[TASK on r2SCAN+rVV10 geometries] 2H-MoS2 (P63/mmc) with W on 4.17% of the Mo sites (7.7×10²⁰ cm⁻³), bulk layered crystal, periodic array of neutral dopants, at the undoped r2SCAN+rVV10 lattice, no spin-orbit coupling (remark: not checked against measurements; the band edge that is followed isn't the host's outermost in this method): calculated Eg (undoped host) = 1.225 eV
[r²SCAN] crystalline InGaZnO4 (R3m) containing 4.9×10²⁰ cm⁻³ of substitutional Si on 4% of the Ga positions, crystal with separate Ga and Zn layers, neutral dopants in a periodic supercell, undoped r2SCAN lattice parameters, without SOC (remark: not checked against measurements): calculated Eg (undoped host) = 1.749 eV
[r²SCAN] MgZnO2:Si (space group Pmc2₁) with Si substituting 6.25% of Mg, [Si_Mg] = 1.3×10²¹ cm⁻³, ordered alloy supercell, periodic charge-neutral doping, pristine r2SCAN lattice constants, SOC not included (remark: not checked against measurements): calculated Eg (undoped host) = 2.658 eV
[LAK on r2SCAN geometries] 1.3×10²¹ cm⁻³ Ti-doped SiC (polytype 4H, P63mc, C-site dopant fraction 2.78%), charge-neutral periodic doping, quasicubic site bonded to 4 silicon atoms, cell fixed to the undoped r2SCAN lattice, dopant site symmetry m, no spin-orbit interaction (remark: not checked against measurements): calculated Eg (undoped host) = 3.008 eV, energy separation of filled and empty bands in the doped crystal at the calculated k-points = 0.899 eV
[LAK on r2SCAN+rVV10 geometries] 2H-WSe2 (P63/mmc) with Si on 2.08% of the Se sites (6.7×10²⁰ cm⁻³), bulk layered crystal, periodic array of neutral dopants, at the undoped r2SCAN+rVV10 lattice, no spin-orbit coupling (remark: not checked against measurements): calculated Eg (undoped host) = 1.201 eV
[TASK on r2SCAN geometries] F-43m phase of AlSb with Ge-for-Al substitution at 6.25% of the Al positions (doping level 1.1×10²¹ cm⁻³), neutral dopants in a periodic supercell, lattice constants fixed at the undoped r2SCAN+rVV10 values, without SOC (remark: not checked against measurements): calculated Eg (undoped host) = 2.083 eV
[HSE06 on r2SCAN+rVV10 geometries] 2H-MoSe2 (P63/mmc) containing 2.0×10²¹ cm⁻³ substitutional F_Se defects (6.25% of Se sites), bulk layered crystal, periodic neutral dopants, undoped r2SCAN+rVV10 lattice, site symmetry m, no SOC (remark: not checked against measurements): calculated Eg (undoped host) = 1.387 eV
[r²SCAN] F-43m phase of GaSb with S-for-Sb substitution at 6.25% of the Sb positions (doping level 1.1×10²¹ cm⁻³), neutral dopants in a periodic supercell, lattice constants fixed at the undoped r2SCAN+rVV10 values, without SOC (remark: not checked against measurements): calculated Eg (undoped host) = 0.505 eV